* monoclinic VTa3O10 [Pm], +3% isotropic strain within the (001) plane: PET-MAD-S 1.6 (machine-learned potential) strain energy 16.65 meV atom⁻¹, average of the two in-plane principal stresses (tension taken as positive) 6.198 GPa
* orthorhombic Sn2Ni2TiHf [Pmn21], +3% isotropic strain within the (100) plane: PET-MAD-S 1.6 (machine-learned potential) strain energy 21.52 meV atom⁻¹, average of the two in-plane principal stresses (tension taken as positive) 6.114 GPa
* hexagonal MoSiC2 [P63mc], +2% strain along the [0001] axis, no transverse cell relaxation: PET-OMat-S (machine-learned potential) strain energy 5.929 meV atom⁻¹, axial stress under uniaxial loading (tensile positive) 7.964 GPa
* demicheleite-(Br) (bismuth sulfide bromide) [Pnma], -1.5% isotropic strain within the (100) plane: PBE+D3(BJ) strain energy 2.440 meV atom⁻¹, average of the two in-plane principal stresses (tension taken as positive) -0.967 GPa